orthorhombic HMnOCl (space group Cmc21, #36), neutral O vacancy, 32-atom supercell by LDA => net spin moment of the cell 0.000 μB, largest spin moment on one atom 4.784 μB
monoclinic CdI3 (space group C2, #5), neutral I vacancy (site 1 of 4), 32-atom supercell by r2SCAN => net spin moment of the cell 1 μB, largest spin moment on one atom 0.207 μB
scheelite-type lutetium vanadate, substitutional Gd impurity at the vanadium site, 1 in every 4 substituted by r2SCAN => net spin moment of the cell 5 μB, largest spin moment on one atom 6.763 μB
filled skutterudite CeRu4P12, neutral antisite P on the Ru sublattice, 34-atom supercell by GAM => net spin moment of the cell 3 μB, largest spin moment on one atom 1.245 μB